crystal & space group & method & result \\
\hline
BaAu$_{3}$Al & No. 71 & r2SCAN meta-GGA & unscreened free-electron (Drude) plasma energy 4.01 eV; smallest eigenvalue of the unscreened plasma frequency tensor 3.36 eV; plasmonic figure of merit −ε′/ε″ at 633 nm 0.50; total solar absorptance of an opaque surface 40 %; T$_{vis}$ of a 10 nm film 38 %; hyperbolic spectral bandwidth Δ(ħω) 0.00 eV \\
Mg$_{2}$Ir$_{2}$Al$_{3}$ & No. 12 & r2SCAN meta-GGA & unscreened free-electron (Drude) plasma energy 4.67 eV; smallest eigenvalue of the unscreened plasma frequency tensor 3.54 eV; energy of the lowest-lying plasmon 17.75 eV; plasmonic figure of merit −ε′/ε″ at 633 nm 0.29; total solar absorptance of an opaque surface 41 %; T$_{vis}$ of a 10 nm film 35 % \\